SCAN+rVV10 predicts that a Ti-on-Sb substitution in Na2ScSbTe4 (P2/m, no. 10) (1 in 4) has a total spin magnetic moment of the cell of 1.001 μ_B and a highest spin moment of any atom of 0.919 μ_B.